DFT results

Cu6Zn5In (Cmmm) was studied in DFT (r2SCAN), where its enthalpy of formation equals -0.07 eV/atom.

ordered TiFeRuGa0.5Al0.5 (P-4m2) was studied in DFT (r2SCAN), where its crystal density equals 7.85 g/cm3.

Within DFT (r2SCAN), Ca5NbN5 (Pbcm) is found to have an effective mass of holes in the c direction of 2.6 m₀, a hole effective mass along [010] of 6.4 m₀ and an effective hole mass parallel to a of 13 m₀.

Within DFT (r2SCAN), CsRb2RuF6 (Pmmn) is found to have an enthalpy of formation of -2.59 eV/atom.